DFT results

When an O atom (neighbours Ga at 1.85 Å (which has 4 O), Ga at 1.90 Å (3 O), Zn at 2.27 Å (5 O), In at 2.36 Å (5 O); 2.69 Å from the defect) at an O vacancy (charge +1; the missing O was bonded to 2 In and 1 Ga; nearest metals Ga at 1.9 Å, In at 2.1 Å, In at 3.0 Å, Ga at 3.7 Å and Ga at 3.7 Å) in amorphous InGaZnO4 is calculated with r2SCAN (remark: not checked against measurements; a learned potential made the glass; it may ionize in a larger cell; this form is never the stable one in HSE06), the isotropic ¹⁷O hyperfine coupling is -129 MHz, the principal ¹⁷O hyperfine value (smallest in size) is -116 MHz, the principal ¹⁷O hyperfine value (middle in size) is -116 MHz and the principal ¹⁷O hyperfine value (largest in size) is -156 MHz.

When an O atom (neighbours Ga at 1.83 Å (which has 3 O), Ga at 1.91 Å (4 O), Zn at 2.09 Å (5 O); 2.64 Å from the defect) at an O vacancy (charge +1; the missing O was bonded to 1 Ga and 2 Zn; nearest metals Ga at 1.8 Å, Zn at 1.8 Å, Zn at 1.8 Å, Zn at 3.1 Å and Zn at 3.4 Å) in amorphous Ga-Zn-O with Ga:Zn = 1:5 is calculated with LAK on r2SCAN geometries (remark: not checked against measurements; a learned potential made the glass; this form is never the stable one in HSE06), the isotropic ¹⁷O hyperfine coupling is -61.6 MHz, the principal ¹⁷O hyperfine value (smallest in size) is -49.3 MHz, the principal ¹⁷O hyperfine value (middle in size) is -49.4 MHz and the principal ¹⁷O hyperfine value (largest in size) is -86.1 MHz.

We ran HSE06 on r2SCAN geometries on an O atom (neighbours In at 2.10 Å (which has 5 O), In at 2.11 Å (5 O), In at 2.17 Å (6 O); H at 2.09 Å; 2.09 Å from the defect) at interstitial H (charge 0; as H on metal; nearest metals Zn at 1.8 Å, Ga at 2.6 Å, Zn at 2.8 Å, In at 2.8 Å and In at 3.1 Å) in amorphous multicomponent oxide with In, Ga and Zn cations in a mole ratio of 4:2:3 (remark: a learned potential made the glass; the structure isn't a minimum in HSE06; this form is never the stable one in HSE06) and found that its isotropic ¹⁷O hyperfine coupling is -44.3 MHz, its principal ¹⁷O hyperfine value (smallest in size) is -28.9 MHz, its principal ¹⁷O hyperfine value (middle in size) is -29.2 MHz and its principal ¹⁷O hyperfine value (largest in size) is -74.7 MHz.

When an O atom (neighbours Ga at 1.83 Å (which has 3 O), Zn at 1.93 Å (4 O), Zn at 1.96 Å (4 O); 2.92 Å from the defect) at an O vacancy (charge +1; the missing O was bonded to 1 Ga and 3 Zn; nearest metals Ga at 2.0 Å, Zn at 2.2 Å, Zn at 2.3 Å, Zn at 2.7 Å and Zn at 3.3 Å) in amorphous Ga-Zn-O with Ga:Zn = 1:2 is calculated with LAK on r2SCAN geometries (remark: not checked against measurements; a learned potential made the glass; this form is never the stable one in HSE06), the isotropic ¹⁷O hyperfine coupling is -64.5 MHz, the principal ¹⁷O hyperfine value (smallest in size) is -49.3 MHz, the principal ¹⁷O hyperfine value (middle in size) is -49.7 MHz and the principal ¹⁷O hyperfine value (largest in size) is -94.4 MHz.

When an O atom (neighbours Zn at 1.93 Å (which has 4 O), In at 2.09 Å (5 O), In at 2.23 Å (6 O); H at 2.02 Å; 2.02 Å from the defect) with the most spin in its sphere at interstitial H (charge 0; as H on metal; nearest metals Zn at 1.8 Å, Ga at 2.2 Å, In at 2.5 Å, Ga at 3.2 Å and Ga at 3.4 Å) in amorphous multicomponent oxide with In, Ga and Zn cations in a mole ratio of 2:3:1 is calculated with HSE06 on r2SCAN geometries (remark: a learned potential made the glass; the structure isn't a minimum in HSE06; this form is never the stable one in HSE06), the isotropic ¹⁷O hyperfine coupling is -71.0 MHz, the principal ¹⁷O hyperfine value (smallest in size) is -13.0 MHz, the principal ¹⁷O hyperfine value (middle in size) is -16.0 MHz and the principal ¹⁷O hyperfine value (largest in size) is -183 MHz.

When an O atom (neighbours Ga at 1.89 Å (which has 4 O), Zn at 2.07 Å (5 O), In at 2.21 Å (6 O), In at 2.34 Å (4 O); 3.55 Å from the defect) at an O vacancy holding one H (charge 0; as H on metal; the missing O was bonded to 1 In and 3 Zn; nearest metals Zn at 1.7 Å, In at 1.9 Å, Zn at 2.1 Å, Zn at 2.6 Å and Zn at 3.5 Å) in amorphous In-Ga-Zn oxide (In:Ga:Zn = 1:1:2) is calculated with HSE06 on r2SCAN geometries (remark: not checked against measurements; a learned potential made the glass; it may ionize in a larger cell; this form is never the stable one in HSE06), the isotropic ¹⁷O hyperfine coupling is -87.0 MHz, the principal ¹⁷O hyperfine value (smallest in size) is -75.0 MHz, the principal ¹⁷O hyperfine value (middle in size) is -76.0 MHz and the principal ¹⁷O hyperfine value (largest in size) is -109 MHz.

When an O atom (neighbours Ga at 1.80 Å (which has 3 O), Zn at 1.95 Å (5 O), Zn at 1.99 Å (4 O); 2.61 Å from the defect) at an O vacancy holding one H (charge 0; as H on metal; the missing O was bonded to 1 In and 3 Ga; nearest metals Ga at 1.7 Å, In at 2.2 Å, Ga at 2.3 Å, Ga at 2.4 Å and Ga at 3.0 Å) in amorphous multicomponent oxide with In, Ga and Zn cations in a mole ratio of 1:3:2 is calculated with HSE06 on r2SCAN geometries (remark: not checked against measurements; a learned potential made the glass; this form is never the stable one in HSE06), the isotropic ¹⁷O hyperfine coupling is -10.1 MHz, the principal ¹⁷O hyperfine value (smallest in size) is -1.6 MHz, the principal ¹⁷O hyperfine value (middle in size) is -1.8 MHz and the principal ¹⁷O hyperfine value (largest in size) is -26.9 MHz.

We ran r2SCAN on an O atom (neighbours Ga at 2.02 Å (which has 5 O), In at 2.05 Å (4 O), In at 2.10 Å (5 O); 2.67 Å from the defect) at an O vacancy (charge +1; the missing O was bonded to 4 In; nearest metals In at 1.9 Å, In at 2.1 Å, In at 2.3 Å, In at 2.5 Å and Ga at 3.4 Å) in amorphous In-Ga-O with In:Ga = 2:1 (remark: not checked against measurements; a learned potential made the glass; it may ionize in a larger cell; this form is never the stable one in HSE06) and found that its isotropic ¹⁷O hyperfine coupling is -58.2 MHz, its principal ¹⁷O hyperfine value (smallest in size) is -44.9 MHz, its principal ¹⁷O hyperfine value (middle in size) is -45.2 MHz and its principal ¹⁷O hyperfine value (largest in size) is -84.5 MHz.